| Formula | Case | Functional | Remark | Result |
|---|---|---|---|---|
| Si at the Σ17 (530)[001] symmetrical tilt grain boundary in body-centred cubic Mo | 1 solute atom per 0.87 nm² | RPBE | only its sign in r2SCAN was checked against measurements | change in Griffith work of interfacial separation per solute atom (Rice-Wang, negative if embrittling), solute at the energetically preferred site on either fracture surface -1.04 eV |
| Cl at the Σ5 (310)[001] symmetric tilt grain boundary in fcc Ir | one solute atom per 0.94 nm² | DFT (PBEsol) | only its sign in r2SCAN was checked against measurements | change in Griffith work of interfacial separation per solute atom (Rice-Wang, negative if embrittling), solute at the energetically preferred site on either fracture surface -4.71 eV |
| Cl substituting for Si at the coincidence interface of B20 CoSi(001) with N-terminated TiN(111) | one solute atom per 1.15 nm², matched at 6:15 surface cells, rotated by 0°, TiN strained by 1.5% and -2.4% | RPBE | the same calculation in r2SCAN missed its lab check; an idealized interface, with no sites tried inside the TiN; the host has moments that may be an artifact; the interface was relaxed in a higher electronic state | change in ideal work of separation per segregant atom, Rice-Wang thermodynamic model, segregant on the CoSi fracture surface (negative if embrittling) -2.89 eV |
| Cu (fcc) sigma-9 (221)[11̄0] symmetric tilt boundary containing Ni | 1 solute atom per 0.77 nm² | RPBE | only its sign in r2SCAN was checked against measurements | change in Griffith work of interfacial separation per solute atom (Rice-Wang, negative if embrittling), solute at the energetically preferred site on either fracture surface 0.03 eV |